We ran HSE06-D3(BJ) on r²SCAN+rVV10 geometries on a vertical stack of monolayer WS2 (top) and polar monolayer CuInP2S6 (bottom) (cells: 2×2 on 1×1, polar layer: strained to match, dipole toward WS2, Cu side at the interface) (remark: not checked against measurements) and found that its ΔV (vacuum above minus vacuum below) is 0.524 V. We ran ωB97M-V on the gas-phase reaction SiH2Br2 → SiHBr + HBr (remark: not checked against measurements) and found that its enthalpy of activation at 298 K (one step) is 270.9 kJ/mol, its Gibbs free energy of activation at 298 K and 1 bar (one step) is 265 kJ/mol, its Gibbs free energy of activation at 500 K and 1 bar (one step) is 262 kJ/mol, its Gibbs free energy of activation at 700 K and 1 bar (one step) is 259 kJ/mol and its activation entropy ΔS‡ at T = 298 K and p = 1 bar for a single step is 19 J/(mol K). We ran r2SCAN on orthorhombic Sc5Rh2In4 (Pbam) (r2SCAN cell and atomic positions, with b > a > c) and found that its ⟨v_F⟩ is 4.37 ×10⁵ m/s. When the aqueous-phase reaction between HF and Ge(OH)3(GeH3) forming GeH4 and GeF(OH)3 (purely implicit solvation in pure water, undissociated molecules at 1 M) is calculated with ωB97M-V/C-PCM//B3LYP-D4 (remark: checked against only a few measurements), the Δ_rG(25 °C) is -37.9 kJ/mol. We ran ωB97M-V//ωB97X-D3(BJ) on the gas-phase dissociative ionization e⁻ + Ti(MeCp)F3 → Ti(MeCp)F2⁺ + F + 2 e⁻ (remark: not checked against measurements) and found that its 0 K thermochemical threshold energy is 12.88 eV. We ran r2SCAN on TiB (Pnma) (remark: not checked against measurements) and found that its λ is 0.298, its transport electron-phonon coupling constant λ_tr along a is 0.307, its transport electron-phonon coupling constant λ_tr along b is 0.374, its λ_tr,c is 0.319 and its Allen-Dynes logarithmic average phonon frequency is 38.6 meV. We ran transition-state theory on optB88-vdW//r²SCAN+rVV10 (no better than guessing on published processes) on the initial uptake of bis(cyclopentadienyl)cobalt after the inhibitor bis(dimethylamino)dimethylsilane (100 Pa; a full layer wherever it stays) on bare Co(0001) versus amorphous SiO2 with 4.1 OH per nm² (precursor at 10 Pa) (remark: r2SCAN+rVV10 missed its lab check on sticking probabilities; first steps on ideal surfaces, not a film's selectivity; one patch of a glass that a learned potential made; the slab has a lower form; this approach missed its lab check on selectivity; uptake on Co(0001) may be too high; uptake on SiO2 may be too high) and found that its base-10 logarithm of the uptake rate on Co(0001) relative to SiO2 at 150 °C is 24.3, its base-10 logarithm of the uptake rate on Co(0001) relative to SiO2 at 250 °C is 20.6 and its base-10 logarithm of the uptake rate on Co(0001) relative to SiO2 at 350 °C is 18.1. We ran harmonic transition-state theory on RPBE//rev-vdW-DF2 on CH3C(CH)C(CH)CH3* dissociation to CH3C(C)C(CH)CH3* + H* at the (10-11) surface of ruthenium and found that its log10 of the forward rate coefficient in s⁻¹ at 200 °C is 11.0, its log10 of the forward rate coefficient in s⁻¹ at 300 °C is 11.4, its log10 of the forward rate coefficient in s⁻¹ at 400 °C is 11.7 and its lg(k_rev/s⁻¹) at 300 °C, site-normalised, unit coverages is 4.7. We ran PBEsol ΔSCF on r²SCAN+rVV10 geometries on a surface Ga atom (bonded to 4 O, and to N of the adsorbate; 0.7 Å below the adsorbate-free surface's top heavy atom) beside reacted ZrCp(NMe2)3 (turned into C11H24N3Zr (with H from the slab, on Ga and O)) on amorphous InGaZnO4 with a surface OH density of 6.9 nm⁻² (areal coverage of 0.86 per square nanometer) (remark: its lab check passed, but had no case like this; one small patch, and a learned potential made the glass; the surface is metastable, as it has a lower form; its calibration, in a metal, may not carry over; other products may be lower) and found that its Ga 2p3/2 BE (vs. E_vac of the adsorbate-free surface, one-point calibration to experiment) is 1121.91 eV. When the formation of SiI* and iPr-amd* from SiIN(C(CH3)(NCH(CH3)2))(CH(CH3)2)* on the CoSi(100) surface terminated by Co and Si atoms (iPr-amd: N,N'-diisopropylacetamidinate) is calculated with RPBE//rev-vdW-DF2 (remark: not checked against measurements), the Δ_rE for separately adsorbed species is -0.64 eV. When initially unpassivated InP(110) with hydrogen adsorbed to an areal density of 16.3 atoms/nm² (1.47 nm^2 surface supercell) is calculated with r²SCAN+rVV10 (remark: a rebuilt layer, which a real surface needn't reach), the mean net atomic charge (Bader) of added H with 1 P neighbors is -0.50 e and the mean H-P bond length for added hydrogen bonded to 1 P is 1.414 Å. We ran PBEsol ΔSCF on r²SCAN+rVV10 geometries on a Si atom (in C3H7Cl2Si; bonded to C and 2 Cl, and to 2 O of the surface) of the adsorbed product of the step O-H* + Si(nPr)Cl3 → O-Si(nPr)Cl2* + HCl on monoclinic HfO2(-111) hydroxylated to 2.3 bridged and 2.3 terminal OH groups/nm² (areal coverage of 0.76 per square nanometer) (remark: its lab check passed, but had no case like this; the product may have lower forms) and found that its Si 2p3/2 BE (vs. E_vac of the adsorbate-free surface, one-point calibration to experiment) is 106.73 eV. When polar orthorhombic (Pca21) HfO2 with Y on 6.25% of the cation sites and compensating vacancies on 1.56% of the O sites ((001) film at +3% biaxial strain, one quasi-random Hf30Y2O63 cell) is calculated with r²SCAN+rVV10, the volume per cation site is 34.96 Å3, the average polar distortion amplitude per anion, measured from the fluorite positions is 0.232 Å and the mean of the two in-plane normal stresses (positive in tension) is 11.3 GPa. We ran scalar-relativistic ωB97M-V on an isolated pair of neutral Be and Sb atoms (lowest electronic state found, head-on collision, by centre-of-mass energy) (remark: not checked against measurements) and found that its turning-point distance for a collision energy of 1000 eV is 0.3718 Å and its turning-point distance for a collision energy of 3000 eV is 0.2317 Å. We ran RPBE + dilute-defect thermodynamics on a vacancy on the platinum sublattice (VPt) in tetragonal diplatinum silicide (Pt2Si) (I4/mmm) (remark: not checked against measurements) and found that its low-temperature effective formation energy at exact stoichiometry is 1.03 eV. We ran HSE06-D3(BJ)//r²SCAN+rVV10 with a CCSD(T) cluster correction on the etch step (*O)3ZrF + HCl(g) → (*O)2ZrClF···*OH (HCl adding across the Zr-O back bond; Zr in place of the reacting Si atom) on α-cristobalite SiO2(101) with 4.9 single silanols per nm² (1.63 nm² cell) (remark: r2SCAN+rVV10 missed its lab check on barriers) and found that its energy of the transition state with respect to the infinitely separated reactants is -0.12 eV and its reverse barrier is 0.54 eV.